First-principles data

DD-r2SCANH with spin-orbit coupling predicts that Sr3SbBO3 in P63/mmc has an Eg^dir − Eg (DD-r2SCANH) of 0.12 eV.
Ziman's formula (on r2SCAN's electron-phonon coupling, with PBEsol's spin-orbit correction) gives W3B2 in Cmmm (spin-orbit: if heavy) a d ln ρe-ph/dT at T = 300 K (r2SCAN, SOC-corrected where applicable) of 0.384 % per K.
r2SCAN gives a GeSi3O8(010) slab in Immm an E_vac − E_VBM of 8.1 eV.
HSE06 predicts that BaBi2O6 in P-31m has a maximum directional lattice thermal conductivity κ_lat at T = 300 K (BTE with HSE06 force constants) of 5.56 W/mK.
PBEsol, from the Fermi surface gives Ti4SiN2 in Cmcm an average unscreened plasma frequency of 3.13 eV.
PBEsol predicts that Y2BeO4 in Pnma has a computed min. direct gap of 4.07 eV.
r2SCAN gives Ga3AlO6 in R-3 an εs of 13.
r2SCAN gives Zr4N3 in R-3m a ρ(300 K) of 63 μΩ-cm.
rev-vdW-DF2 predicts that BiSbTe3 in R-3m has a total magnetic moment per atom of 0.0 μB per atom.
r2SCAN predicts that Ag3AsSe4 in Pmn21 has a volume of 25 Å3/atom.
DD-RSH-CAM with spin-orbit coupling gives Na3TeF in Pm-3m a computed band gap of 4.2 eV.
derived from AMSET without the carriers' screening of phonons (r2SCAN's bands fitted to HSE06's, with spin-orbit coupling), and from the phonons' Boltzmann equation (r2SCAN+rVV10) gives Ga4SnSb2Te in I-42m a dimensionless figure of merit at 600 K, optimized over hole concentration, with the phonon thermal conductivity scaled from 300 K of 0.309.
HSE06 predicts that Au2O(SeO3)2 in Pba2 has a computed band gap of 3.0 eV.
r2SCAN+D4 predicts that Bi8S3 in R-3m has a bulk modulus B0 of 34 GPa.
r2SCAN gives LiSr3Ti5Ta3O21 in Cmc21 a crystallographic density Dx of 5.72 g/cm^3, a formation energy with respect to competing phases of 27 meV/atom and a cohesive energy Ec of 6.73 eV/atom.
r2SCAN gives Ti9SnO20 in I-4 a ΔHf of -3.2 eV/atom.